Computed values

AlBi2Se4 in R-3m (on the lattice of InBi2Se4) was studied in vdW-DF3-opt1, where its DOS within ~0.2 eV of EF equals 0.526 states/eV per atom.
Within PBEsol+SOC, Pt3PdCo4 in P4mm (NM calculation) is found to have a DOS within ~0.2 eV of EF of 2.314 states/eV per atom.
PdZn4 in Immm was studied in BEEF-vdW, where its DOS within ~0.2 eV of EF equals 0.301 states/eV per atom.
Pt4GeTe5 in R-3m was studied in r²SCAN+SOC, where its DOS within ~0.2 eV of EF equals 0.471 states/eV per atom.